DFT results

compound & system & method & remark & result \\
\hline
unsupported 6-cation-layer ZrO$_{2}$ (001) slab cleaved from the monoclinic P21/c phase & H$_{2}$O adsorbed on both faces, 3 per 27 Å² on each & r²SCAN on r²SCAN+rVV10 geometries & the same calculation in r2SCAN+rVV10 missed its lab check & surface energy (mean of both faces, relative to the crystal and free H2O at 0 K) -0.5 J/m²; ΔE$_{ads}$ per H$_{2}$O vs. the bare slab (exothermic if negative) -1.145 eV \\
unsupported 6-cation-layer Hf$_{0.5}$Zr$_{0.5}$O$_{2}$ (100) slab cleaved from the antipolar Pbca phase & cations ordered in alternating Hf and Zr planes, 4 H$_{2}$O added to each face of the 27 Å² surface cell, Miller indices for a 10.0 × 5.2 × 5.1 Å cell & PBEsol on r²SCAN+rVV10 geometries & the same calculation in r2SCAN+rVV10 missed its lab check & surface energy (mean of both faces, relative to the crystal and free H2O at 0 K) -1.1 J/m²; ΔE$_{ads}$ per H$_{2}$O vs. the bare slab (exothermic if negative) -1.194 eV \\
a free-standing (111) film of 5 cation layers cut from polar orthorhombic (Pca21) HfO2 & polar axis c, with 1 × (OH⁻ added on the positive face and H⁺ added on the negative face) per 45 Å² cell & r²SCAN on r²SCAN+rVV10 geometries & not checked against measurements & surface energy (mean of both faces, relative to the crystal and free H2O at 0 K) 1.1 J/m²; formation energy relative to monoclinic P21/c bulk and gas-phase H$_{2}$O at 0 K 359.1 meV per cation; bulk energy difference ΔE, parent phase minus monoclinic (P21/c) phase 61.7 meV per cation; E$_{ads}$ per charge pair put on the faces of the bare film by taking up H$_{2}$O (negative if favourable) -2.473 eV \\